First-principles data

[DFT-r2SCAN] TiCa2GeO6 (11-20) surface in R3, rhombohedral: surface energy = 1.01 J/m2
[r²SCAN+rVV10] WB2S4 (11-20) surface in P3m1, trigonal: surface energy = 1.74 J/m2
[r²SCAN+U] Sc7LaO12 in R3, rhombohedral, non-spin-polarized: energy of formation = -3.88 eV/atom
[DFT-r2SCAN] AlLaTeO6 in P-6c2, hexagonal: shear modulus = 59 GPa, Young's modulus = 157 GPa
[r²SCAN+rVV10] InGa2AlSb4 in I-42m: bulk modulus = 53 GPa
[r²SCAN+U] Magnéli phase V4O7: largest atomic moment = 1.32 μB, magnetisation = 0.63 T, lead of parallel spins over the best other order = 12 meV per magnetic atom
[DFT-r2SCAN] SnGe2O6 in P42/mnm, tetragonal: density = 6.51 g/cm³, energy above competing phases = 36 meV/atom, cohesive energy = 4.92 eV/atom
[DFT-r2SCAN] Mn4La2BaAs4O2 in I4/mmm, tetragonal: energy of formation = -1.73 eV/atom
[r²SCAN with the gap of HSE06, with independent particles] ordered GaTiTa0.75Nb0.25O6 in Pm, monoclinic: film's extinction coefficient k at 193 nm = 1.11, film's refractive index n at 193 nm = 2.31
[DFT-r2SCAN] Zn12LaLi in Fm-3c, cubic, spin-orbit: if heavy: resistivity at 300 K of a square wire 8 nm wide in r2SCAN, with any correction for spin-orbit coupling = 72.4 μΩ cm
[DFT-r2SCAN] InSb2Se in C2/m, monoclinic: root-mean-square Fermi velocity = 5.66 10⁵ m/s, plasma frequency along a = 3.20 eV, plasma frequency along b = 2.12 eV, plasma frequency along c = 1.82 eV, ratio of the highest to the middle plasma frequency in r2SCAN = 1.5
[r²SCAN+U] MnMgNa2F6 in Pna21, orthorhombic: volume = 11.9 Å³/atom
[DFT-r2SCAN] Pd2PtCd2In in Pmc21: ratio of the second-greatest to the greatest of the three principal plasma energies = 0.86, share of sunlight that a flat surface absorbs = 29 %, transmittance of daylight through a film 10 nm thick = 47 %, plasmonic quality −ε1/ε2 at 800 nm = 2.74, reflectance at 800 nm = 85 %, contrast of the reflectance between polarisations at 800 nm = 10 points
[r²SCAN+rVV10] ZnCu3Mg4Ge4 in P-43m, cubic: energy of formation = -0.14 eV/atom
[phonons alone in r²SCAN, at 300 K] ScSiSe in P4/nmm, spin-orbit: if heavy: phonon-limited resistivity at 300 K in r2SCAN, with any correction for spin-orbit coupling = 23.98 μΩ cm, mean free path of electrons at 300 K in r2SCAN, with any correction for spin-orbit coupling = 6.9 nm
[PBE0] Ca2Ti3O8 in C2/m: calculated band gap = 5.24 eV
[DFT-r2SCAN] VScC2 in R-3m, rhombohedral: energy of formation = -0.57 eV/atom
[strained cells' levels (r²SCAN, without spin-orbit coupling)] InZnSbTe in Pca21, orthorhombic, temperature: 600, bands: hse06, carriers: holes, doping: 19: holes' deformation potential = 2.1 eV
[DFT-r2SCAN] HfSiO4 in I41/amd, tetragonal: net moment = 0.00 μB/atom
[DFT-HSE06] WIn6O12 in R-3, rhombohedral: calculated band gap = 3.71 eV
[DFT-r2SCAN] GaO in Aea2, orthorhombic, temperature: 300: lattice thermal conductivity along c at 300 K by the Boltzmann equation in r2SCAN = 26.04 W/(m K)
[r²SCAN+D4] GaNbSi in Fdd2, orthorhombic: volume = 15.4 Å³/atom
[Meep, on r²SCAN with the gap of HSE06] Ge2As2S7 in Fdd2, orthorhombic: wire-grid extinction ratio at 193 nm = 43.2 dB, wire-grid transmittance at 193 nm = 27 %
[DFT-r2SCAN] Cu2SrAs2 in I4/mmm, tetragonal: volume = 19.0 Å³/atom
[DFT-PBEsol] Mn2WSi in Fm-3m: energy of formation = -0.32 eV/atom
[ensemble Monte Carlo (on r²SCAN's valleys corrected by HSE06)] SnZnP2 in P-4m2, tetragonal, bands: hse06, direction: fastest, kelvin: 300, field: 20, length: 50: maximum drift velocity of electrons = 1.51 10⁷ cm/s, field at which electrons reach 90% of their maximum velocity = 15 kV/cm, fall of the electrons' velocity between the field of its maximum and twice that field = 16 %, drift velocity of electrons at 20 kV/cm = 1.50 10⁷ cm/s, mean energy of electrons at 20 kV/cm = 0.134 eV, mean velocity of electrons over their first 50 nm at 20 kV/cm = 1.26 10⁷ cm/s
[r²SCAN+rVV10] monoclinic Ga2Se3: energy of formation = -0.69 eV/atom; vs experiment: Ga2Se3 (phase not stated): formation enthalpy = -406 kJ/mol (298 K, emf cell)
[DFT-r2SCAN] ZrHfHgSrO6 in Pc, monoclinic: density = 8.02 g/cm³, energy above competing phases = 64 meV/atom, cohesive energy = 6.10 eV/atom
[DFT-r2SCAN] AcMg2Ag4 in I4/mmm: shear modulus = 25 GPa, Young's modulus = 66 GPa
[DFT-r2SCAN] RbZn2Sb2 in Pnma: net moment = 0.00 μB/atom
[DFT-r2SCAN] CrB-type CoY: volume = 20.9 Å³/atom
[r²SCAN+rVV10] RhNbGe in P-62m, hexagonal: bulk modulus = 223 GPa